With PBE, we obtain for LuPrTe3 [Cmcm] (remark: 4f moments left out) a magnetic moment per atom of 0.0 μB/atom. Calculations on Ba3UN4 [Fmm2] with r2SCAN+rVV10 yield a magnetic moment per atom of 0.0 μB/atom. Calculations on BaFe4O7 [P-31c] with r2SCAN+U yield a magnetic moment per atom of 0.0 μB/atom. With r²SCAN, we obtain for CoSSe [P213] a magnetic moment per atom of 0.3 μB/atom. With r2SCAN+U, we obtain for MgFeMo2O8 [C2/m] (remark: the magnetic order is undecided) a magnetic moment per atom of 0.3 μB/atom. Calculations on URhB4 [Pbam] with r²SCAN (remark: the magnetic order is undecided) yield a magnetic moment per atom of 0.0 μB/atom. Calculations on Br2Sn [C2/m] with r2SCAN+rVV10 yield a magnetic moment per atom of 0.0 μB/atom. Calculations on scrutinyite (O2Pb) with PBE yield a magnetic moment per atom of 0.0 μB/atom. With PBE, we obtain for GdPtSn [P-62m] a magnetic moment per atom of 0.0 μB/atom. With r²SCAN, we obtain for Be4CoMn [F-43m] a magnetic moment per atom of 0.7 μB/atom. With r2SCAN+U, we obtain for I3Mo [P63/mcm] a magnetic moment per atom of 0.0 μB/atom. With r²SCAN, we obtain for Cu2MnO2Se2Sr2 [I4/mmm] a magnetic moment per atom of 0.0 μB/atom.